According to r2SCAN ΔSCF on r2SCAN+rVV10 geometries, an F atom (in F2S; bonded to S; one of 2 alike) of reacted SF4 (split into F2S (on Si) and 2 × F (on Si)) on H-covered Si(100)-p(2×1) with all dimers doubly occupied (one H per dimer Si) (coverage 0.85 per nm²) (remark: its lab check passed, but had no case like this; other products may be lower) has a core-level F 1s binding energy (from the vacuum level of the adsorbate-free surface, calibrated to one measured line) of 689.28 eV.
At the r2SCAN ΔSCF on r2SCAN+rVV10 geometries level, an F atom (in F2Hf; bonded to Hf; one of 2 alike) of reacted HfF4 (split into F2Hf (on O) and 2 × F (on Si)) on dehydrated a-SiO2 surface carrying free OH groups (1.4 per nm²) alongside strained, exposed Si atoms (coverage 0.69 per nm²) (remark: its lab check passed, but had no case like this; one small patch, and a learned potential made the glass; the surface is metastable, as it has a lower form; other products may be lower) shows a core-level F 1s binding energy (from the vacuum level of the adsorbate-free surface, calibrated to one measured line) of 690.92 eV.